Calculations on orthorhombic Pt₁₀PbSnSi₂ in Pmmm (+5.4% shear strain between [100] and [010]) with PBEsol yield a density of states within about 0.4 eV of the Fermi energy of 0.229 states/eV per atom, a strain energy of 8.904 meV/atom and a shear stress of 3.324 GPa.
With HSE06, we obtain for cubic Zn₄VN₄ in P4̄3m (at 10 GPa) a net spin moment of 0.11 μB/atom.